First-principles data

Calculations on a LaNi$_2$As$_2$(301) slab [#44] (nonmagnetic calculation) with r2SCAN meta-GGA yield a surface energy of 1.03 J/m².
Calculations on the (103) surface of ScZr2Ge3 [Cmcm] with r2SCAN meta-GGA yield a surface energy of 1.21 J/m².
With r2SCAN meta-GGA, we obtain for an Y$_5$NbWO$_{12}$(11$\bar{1}$) slab [#5] (remark: may be polar) a surface energy of 1.34 J/m².
Calculations on an InNbO$_3$(11$\bar{2}$0) slab [#160] with r2SCAN meta-GGA yield a surface energy of 0.31 J/m².
With r2SCAN+rVV10, we obtain for a Zr$_2$CuSi$_2$PSe(001) slab [#129] a surface energy of 0.35 J/m².
Calculations on the (120) surface of LaAs2 [P21/c] with GGA-PBEsol yield a surface energy of 0.82 J/m².
With r2SCAN meta-GGA, we obtain for a Mg$_4$As$_2$Se(110) slab [#227] a surface energy of 0.71 J/m².
With r2SCAN meta-GGA, we obtain for an ordered OsGe$_{0.25}$Si$_{0.75}$(11$\bar{2}$3) slab [#146] (remark: may be polar) a surface energy of 2.25 J/m².
With r2SCAN meta-GGA, we obtain for the (11-2) surface of Ta10C9 [C2/m] a surface energy of 1.74 J/m².
With r2SCAN meta-GGA, we obtain for a Ti$_4$CoBe$_3$(01$\bar{1}$8) slab [#166] a surface energy of 2.23 J/m².
With r2SCAN meta-GGA, we obtain for a Ca$_3$Rh$_4$Ge$_{13}$(100) slab [#223] a surface energy of 0.88 J/m².
With r2SCAN+rVV10, we obtain for a BeSc$_2$Te$_4$(100) slab [#62] a surface energy of 0.62 J/m².
Calculations on the (11-2) surface of In5Te [Cm] with r2SCAN meta-GGA yield a surface energy of 0.34 J/m².
Calculations on a Mg$_3$Ni$_2$Ge(110) slab [#227] (nonmagnetic calculation) with r2SCAN meta-GGA yield a surface energy of 1.32 J/m².
With r2SCAN+rVV10, we obtain for a LuGa$_3$(20$\bar{2}$1) slab [#194] a surface energy of 1.22 J/m².
Calculations on a Sc$_{17}$Ti$_4$Ta$_4$C$_{21}$(1$\bar{1}$1) slab [#2] with r2SCAN meta-GGA yield a surface energy of 2.10 J/m².
Calculations on a La$_6$PtGa$_2$(0001) slab [#189] with r2SCAN meta-GGA yield a surface energy of 0.89 J/m².
With r2SCAN meta-GGA, we obtain for a TiRe$_2$FeAl$_2$(100) slab [#12] a surface energy of 2.25 J/m².
With r2SCAN+rVV10, we obtain for the (111) surface of Li3AlSb2 [Cmce] a surface energy of 0.61 J/m².
Calculations on a TiTaIr$_2$(101) slab [#123] with r2SCAN meta-GGA yield a surface energy of 2.47 J/m².
With r2SCAN meta-GGA, we obtain for a TiV$_2$Tc$_2$(105) slab [#123] a surface energy of 2.93 J/m².
Calculations on a Mg$_9$MnO$_{10}$(010) slab [#65] with r2SCAN meta-GGA yield a surface energy of 1.03 J/m².
Calculations on a Mg$_3$Pt$_5$B(21$\bar{3}$0) slab [#189] with r2SCAN meta-GGA yield a surface energy of 1.55 J/m².
With r2SCAN meta-GGA, we obtain for the (100) surface of ZrIr2Zn [P4/mmm] a surface energy of 2.30 J/m².